Calculated properties

| formula | space group | case | theory | remark | result |
|---|---|---|---|---|---|
| cesium lead arsenide (CsPbAs) | #160 | (010) surface plane, slab thickness = 15.3 Å | SG4 | - | electron affinity 2.22 eV |
| silver aluminum disulfide | #156 | carbon dopant on a sulfur site (C_S) (4-fold site), site fraction 1/18 | PBEsol | - | substitution energy 5.82 eV |
| Cr3Si-type Nb₃Pt | - | zinc dopant on a platinum site (Zn_Pt), site fraction 1/8 | PBEsol | - | substitution energy 1.32 eV |
| Zn4SSe3 | P3m1 | neutral Cu interstitial, 32-atom cell | HSE06 | - | computed gap between filled and empty levels 0.000 eV |
| Na₈Mo₂N₄S₃O | #1 | - | PBEsol | doubtful | mean electron mass 2.85 m_e |
| Pb5S2Se3 | Immm | (010) surface, 12.1 Å film | r2SCAN | - | ionization energy 4.62 eV |
| palladium selenide (Pd₂Se₃) | #60 | - | r2SCAN | - | volume 19.7 Å³/atom |
| TaMoSe₃Te | #25 | neutral molybdenum on the tantalum site (Mo_Ta) (next to 6 Se), 24-atom supercell | OFR2 | doubtful: the cell's symmetry or starting geometry may have kept it from a lower structure | density of states within about 0.4 eV of the Fermi level 0.549 states/eV per atom |